Formula & Symmetry & Method & Result \\
\hline
C26H34N2O4S4 & P-1 & r²SCAN+rVV10 & hole effective mass mh* at 2° from [100] 0.94 m₀; effective hole mass at 2 degrees from the direction perpendicular to the a–c plane 1.5 m₀ \\
Ba2InSbS5 & Cmc21 & r²SCAN+rVV10 & hole effective mass along a 0.53 m₀; hole effective mass along the c axis 0.81 m₀; hole effective mass along b 2.8 m₀ \\